DFT results

Q: What does DD-r2SCANH give for CaAgRhH6 (F-43m) (+0.75% [001] uniaxial strain)?
A: The calculated smallest valence-to-conduction band gap at the same k-point is 5.175 eV.

Q: What does HSE12s give for ordered AlP0.25As0.5Sb0.25 (R3m) (at 3 GPa)?
A: The calculated smallest valence-to-conduction band gap at the same k-point is 1.447 eV.

Task: estimate the r2SCAN50 result for SrIn2I4 (C2/m) (-0.8% biaxial strain in the (010) plane).
Answer: calculated smallest valence-to-conduction band gap at the same k-point 5.026 eV

Task: estimate the HSEsol result for ordered Ga0.75In0.25As0.25Sb0.5P0.25 (Pm) (remark: doubtful: the cell isn't fully relaxed).
Answer: calculated smallest valence-to-conduction band gap at the same k-point 0.746 eV and directionally averaged hole effective mass (harmonic mean) 0.117 m0

Task: estimate the DFT-HSE06 result for AcSBr (P4/nmm) (+1.2% uniaxial strain along [001]).
Answer: calculated smallest valence-to-conduction band gap at the same k-point 4.479 eV, strain energy per atom 1.101 meV atom⁻¹ and uniaxial stress (+ tensile, − compressive) 0.899 GPa

Q: What does DFT-HSE06 give for CuAgGa2S2Se2 (P1) (using the CuAgIn2S2Se2 cell parameters)?
A: The calculated smallest valence-to-conduction band gap at the same k-point is 1.246 eV.

Task: estimate the DFT-HSE06 result for AuGaO2 (R-3m) (at 10 GPa).
Answer: calculated smallest valence-to-conduction band gap at the same k-point 2.649 eV

Q: What does DFT-PBEsol give for ordered Mg0.5Cd0.25Zn0.25O (Cm)?
A: The calculated smallest valence-to-conduction band gap at the same k-point is 1.343 eV.

Task: estimate the DFT-HSE06 result for Ba2Nb2O7 (C2/m).
Answer: calculated smallest valence-to-conduction band gap at the same k-point 5.825 eV

Q: What does sX-LDA give for BeO (P63/m)?
A: The calculated smallest valence-to-conduction band gap at the same k-point is 7.978 eV.
In the lab, BeO (wurtzite, P63mc) shows a band gap of 10.5 eV (approximate value).

Task: estimate the DFT-HSE06 result for HfSiGe2O8 (P2/m).
Answer: calculated smallest valence-to-conduction band gap at the same k-point 3.687 eV

Q: What does GW (G0W0 from HSE06) give for SnHg2ZnTe4 (P3m1) (remark: doubtful)?
A: The calculated smallest valence-to-conduction band gap at the same k-point is 0.696 eV.